* non-crystalline InGaZnO₄, O atom (neighbours Ga at 1.84 Å (which has 4 O), Zn at 1.89 Å (2 O), Zn at 1.98 Å (4 O); 3.25 Å from the defect) at an O vacancy holding one H (charge +1; as H on metal; the missing O was bonded to 1 Ga and 2 Zn; nearest metals Zn at 1.8 Å, Zn at 2.6 Å, Ga at 3.5 Å, Zn at 3.6 Å and Zn at 3.6 Å): LAK on r2SCAN geometries (remark: such values missed their lab check; a learned potential made the glass; includes a lasting rearrangement of the glass) ¹⁷O quadrupole coupling constant (C_Q) 3.32 MHz, electric-field-gradient (EFG) asymmetry η 0.70